Compound	Case	Theory	Remark	Result
Mo on Pt's site in free-standing monolayer 1T-PtSe2	-	HSE06	a hybrid suits the metal reservoir poorly; not checked against measurements	formation energy when neutral (from bcc Mo and fcc Pt) 0.81 eV
amorphous MoO3 with 4.1 OH/nm² (model of the native oxide on Mo)	Mo(CO)6 adsorbed, supercell area of 1.46 nm²	optB88-vdW//r2SCAN+rVV10	not checked against measurements; one patch of a glass that a learned potential made	molecular adsorption energy (negative if bound) -0.86 eV
ionizing electron collision that splits a free LuI molecule to give I + Lu⁺ + 2e	-	ωB97M-V//ωB97X-D3(BJ)	not checked against measurements; includes a large, rough spin-orbit shift	thermochemical threshold energy at 0 K 9.20 eV
one F atom replacing one O atom in amorphous In-Ga-Zn oxide (In:Ga:Zn atomic ratio 1:1:2)	first shell of the O site before the defect is introduced: Zn at 1.97 Å, In at 2.12, 2.17 and 2.30 Å	HISS	a learned potential made the glass; not checked against measurements; one site in one model; includes a lasting rearrangement of the glass	transition level below conduction band (+1/-1) 0.12 eV